Computed values

With HSE06+D3, we obtain for a 2D slab of monoclinic SnGeSSe3 (space group P2_1/m) (2 layers) a theoretical minimum direct band gap of 1.060 eV.
Calculations on a (11-20)-oriented surface of rhombohedral Pt2CoRh (space group R-3m) (4.0 Å film) with PET-OMat-S (machine-learned potential) yield a specific surface energy of 2.15 J/m^2.
With DFT-r2SCAN, we obtain for a (001)-oriented surface of tetragonal Pd4LaGe2 (space group P4_2/mnm) (3.9 Å film) a specific surface energy of 1.34 J/m^2.
Calculations on a (010)-oriented surface of orthorhombic AlZn2PdPt2Ti3 (space group Amm2) (12.8 Å film) with DFT (LDA) yield a WF of 4.10 eV.
Calculations on a (100)-oriented surface of tetragonal CuAu3 (space group I4/mmm) (5.9 Å film) with EAM (force field) yield a specific surface energy of 1.17 J/m^2.
Calculations on a neutral Hg antisite on the Zn site (Hg_{Zn}) (site 3 of 4) in monoclinic Zn4HgCd3S8 (space group Pm) (32-atom cell, from the pure elements) with DFT-HSE06 (remark: doubtful: it includes the strain energy of another functional's geometry) yield an E_f of 1.38 eV.
With SevenNet-0 (machine-learned potential), we obtain for triclinic CuClI (space group P-1) a bulk modulus B0 of 8 GPa.
Calculations on a Cs atom occupying a Ba lattice site (Cs_{Ba}) in monoclinic MnYBaS4 (space group P2_1/m) (1 in 4) with DFT-HSE06 yield an average DOS within approximately ±0.4 eV of the Fermi level of 0.108 states/eV per atom, a spin polarization near EF of 99.70 %, a net spin magnetisation per cell of 15 μ_B and a largest single-site spin moment (m_max) of 3.626 μ_B.
Calculations on a neutral Na vacancy in NaMnCl3 (space group R-3) (30-atom cell) with HLE17 yield a net spin magnetisation per cell of 29 μ_B and a largest single-site spin moment (m_max) of 4.630 μ_B.
With PET-OMAD-S+D3(BJ) (machine-learned potential), we obtain for monoclinic InYI6 (space group C2) a ΔHf of -1.31 eV atom⁻¹.
Calculations on the (100) surface of CoNi4Cu5 (space group C2/m) (18.6 Å film) with DFT-r2SCAN yield an average DOS within approximately ±0.2 eV of the Fermi level of 0.715 states/eV per atom, a spin polarization near EF of -59.75 % and a largest single-site spin moment (m_max) of 2.085 μ_B.
With DFT-r2SCAN, we obtain for monoclinic Zn4CdSeS3Te (space group C2) a ΔHf of -0.80 eV atom⁻¹.
With DFT-r2SCAN, we obtain for a (110)-oriented surface of monoclinic V2In2O7 (space group C2/m) (5.1 Å film) a magnetic moment of 0.10 μ_B/atom.
With HSE06+D3(BJ), we obtain for monoclinic Pt2SnO6 (space group C2/m) a theoretical bandgap energy of 3.21 eV.
Calculations on a (11-20) slab of PdPtMg4Ge2 (about 9 Å thick, with Cd for the outermost Mg) with DFT-PBEsol yield a WF of 4.45 eV.
With DFT-PBEsol, we obtain for monoclinic ordered Al0.5In1.5O3 (space group Cm) a ΔHf of -1.90 eV atom⁻¹.
Calculations on a (100) film of MgZn3O4 (about 11 Å thick, with Sn for the outermost Zn) with DFT-PBEsol yield an IP of 4.61 eV.
Calculations on a (11-20)-oriented surface of trigonal AlCoIr2 (space group P3m1) (6.8 Å film) with DFT-HSE06 (remark: doubtful: it includes the strain energy of another functional's geometry) yield a specific surface energy of 2.27 J/m^2.
Calculations on a (010)-oriented surface of monoclinic GaCdCuS3 (space group Cm) (7.7 Å film) with r2SCAN+SOC (remark: doubtful: it includes the strain energy of another functional's geometry) yield a specific surface energy of 0.44 J/m^2.
Calculations on tetragonal Pd11NiCo2Sb2 (space group I4/mmm) with DFT-PBEsol yield a V/N of 14.6 Å3/atom.
Calculations on a (11-20) film of RuCo2PtAl4 (about 8 Å thick ({110} on the underlying cubic axes)) with DFT-HSE06 (remark: doubtful) yield an average DOS within approximately ±0.2 eV of the Fermi level of 0.300 states/eV per atom.
Calculations on a (100) film of ZrMo4 (about 7 Å thick ({210} on the underlying cubic axes), with Cr for the outermost Mo) with optPBE-vdW yield a WF of 4.59 eV.
With DFT-PBEsol, we obtain for a (001) slab of Ni6CoHf2 (about 12 Å thick (on the ordered crystal's own axes), with Pd for the outermost Ni) a WF of 4.99 eV.
Calculations on N substituting for C (site 1 of 3) in Zr4NbC5 (space group R-3m) (2.86% N) with DFT-PBEsol yield an average DOS within approximately ±0.4 eV of the Fermi level of 0.237 states/eV per atom.
With DFT-HSE06, we obtain for a (010)-oriented surface of orthorhombic Cd2MgSSe2 (space group Cmc2_1) (10.9 Å film) a theoretical bandgap energy of 2.63 eV.
Calculations on the neutral S vacancy (V_{S}) (6-fold site) in monoclinic Sn2BaCs2S4 (space group C2/m) (27-atom cell) with DFT-HSE06 yield a theoretical maximum bandgap in the neighbourhood of the Fermi energy of 1.006 eV and a theoretical E_LUMO − E_HOMO of 1.006 eV.
With DFT-PBEsol, we obtain for a (100)-oriented surface of tetragonal CuScOS (space group P4/nmm) (7.2 Å film) (remark: doubtful: the cells may differ in a second way, such as a distortion that only some of them made, so their differences needn't come from the stated change) an IP of 4.08 eV.
Calculations on the neutral S vacancy (V_{S}) (site 6 of 7) in triclinic Zn7MgS7Te (space group P1) (32-atom cell, from the pure elements) with DFT-r2SCAN yield an E_f of 4.06 eV.
Calculations on a neutral Ti-on-Cu antisite (site 2 of 2) in Ti5Cu3 (space group P4/mmm) (32-atom cell) with MS-B86bl yield an average DOS within approximately ±0.4 eV of the Fermi level of 0.902 states/eV per atom.
Calculations on monoclinic Zn5HgSe3Te3 (space group Cm) with vdW-DF-cx yield a theoretical maximum bandgap in the neighbourhood of the Fermi energy of 0.731 eV and a theoretical E_LUMO − E_HOMO of 0.731 eV.
Calculations on a neutral Si antisite on the Cu site (Si_{Cu}) in orthorhombic CuIr2Sr2Si3 (space group Amm2) (32-atom cell) with DFT-PBEsol yield an average DOS within approximately ±0.4 eV of the Fermi level of 0.386 states/eV per atom.
With r2SCAN+SOC, we obtain for a (11-20)-oriented surface of trigonal ordered Zr0.75Ti0.25As (space group P3m1) (3.7 Å film) (remark: doubtful: it includes the strain energy of another functional's geometry) a specific surface energy of 1.09 J/m^2.